Crystal & Symmetry & System & expt. & Functional & Result \\
\hline
In$_2$Pt$_3$As$_4$ & Pca2$_1$ & no spin & - & r²SCAN+rVV10 & ρ$_{calc}$ 10.80 g/cm³; atomization energy per atom 4.49 eV per atom; DOS at the Fermi level 0.234 per eV per atom \\
Mn$_2$La$_8$Li$_3$Sb$_3$O$_{24}$ & P$\bar{1}$ & - & - & r²SCAN+U & heat of formation -2.96 eV per atom \\
Ga$_2$Sr$_2$SiO$_7$ & P2$_1$ & - & - & r2SCAN meta-GGA & computed E$_{gap}$ 4.18 eV \\
VTiAs$_2$ & P$\bar{3}$m1 & (10$\bar{1}$0)-oriented surface & - & r2SCAN meta-GGA & γ$_{surf}$ 1.37 J/m2 \\
AlRuMnTi & F$\bar{4}$3m & double counting: fixed, bands: r2scan, kelvin: 600 & - & r²SCAN+DMFT at 600 K with a fixed double counting, paramagnetic & paramagnetic DMFT band gap 0.0 eV; largest dynamically screened local magnetic moment along a single axis in the paramagnetic phase (DMFT) 1.94 Bohr magnetons; largest equal-time local moment ⟨m_z²⟩^(1/2) from dynamical mean-field theory (DMFT) 2.56 Bohr magnetons \\
Mo$_4$Si & I4/mmm & - & - & r2SCAN meta-GGA & net magnetic moment μ 0.00 μB per atom \\
Al$_3$Co & P4$_2$/mnm & no spin & - & r2SCAN meta-GGA & V/N 15.0 Å³/atom \\
Sc$_2$Cd$_2$O$_5$ & Imma & - & - & r2SCAN meta-GGA & heat of formation -2.66 eV per atom \\
Zn$_3$AgO$_4$ & P4$_2$/mmc & - & - & r2SCAN meta-GGA & largest atom-resolved magnetic moment 0.38 Bohr magnetons; J$_s$ 0.00 T; ferromagnetic stabilization energy relative to the lowest competing magnetic order -23 meV per magnetic atom \\
Os$_3$Ti & R$\bar{3}$m & - & - & r2SCAN meta-GGA & V/N 14.5 Å³/atom \\
Cs$_4$PtN$_6$ & I$\bar{4}$2d & - & - & HSE06 hybrid DFT & computed minimum direct band gap 2.81 eV; computed electronic band gap E$_g$ with SOC included 2.49 eV \\
iron(II) orthosilicate & I$\bar{4}$2d & - & Fe2SiO4 (spinel, Fd-3m): bulk modulus = 197 GPa (static compression XRD) & r²SCAN+U & bulk elastic modulus 98 GPa \\
Ga$_4$Co$_3$Mn & Im$\bar{3}$m & no spin & - & r2SCAN meta-GGA & ρ$_{calc}$ 9.10 g/cm³; atomization energy per atom 3.65 eV per atom; DOS at the Fermi level 0.576 per eV per atom \\
InMg$_2$O$_4$ & Cm & - & - & r2SCAN meta-GGA & energy relative to the most stable decomposition products 96 meV per atom; DOS at the Fermi level 0.12 per eV per atom \\
VCr$_2$MnTe$_6$ & P$\bar{3}$1c & - & - & r2SCAN meta-GGA & G 27 GPa; Young's modulus (Y) 69 GPa \\
Fe2CuGe & P63/mcm & - & - & r2SCAN meta-GGA & largest atom-resolved magnetic moment 2.71 Bohr magnetons; J$_s$ 1.23 T; Fermi-level spin polarization magnitude 28 %; ferromagnetic stabilization energy relative to the lowest competing magnetic order 28 meV per magnetic atom \\